Computed values

| crystal | symmetry | case | functional | volume per atom [Å3/atom] |
|---|---|---|---|---|
| Br<sub>2</sub>Cl<sub>4</sub>Cs<sub>2</sub>Se | I4/mmm | - | PBEsol | 31.3 |
| ILi<sub>6</sub>O<sub>5</sub>P | F-43m | - | SevenNet-0+D3(BJ) (machine-learned potential) | 11.4 |
| Ru2Rh4In5Ga | I4mm | - | r2SCAN+rVV10 | 15.8 |
| AgGeInSe<sub>4</sub> | I-4 | +0.5% [001] uniaxial strain | r2SCAN-L | 26.9 |